{"compound": "AgAuIn2", "space_group": "Amm2", "method": "PET-OMat-S (machine-learned potential)", "remark": "without LO-TO splitting", "top optical phonon [cm⁻¹]": 143}
{"compound": "PbMgO2", "space_group": "Pnma", "system": "at p = 8 GPa", "method": "vdW-DF", "remark": "doubtful: it relaxed to a cell whose proportions differ from the given one's by over 8%", "volume [Å³ per atom]": 13.8}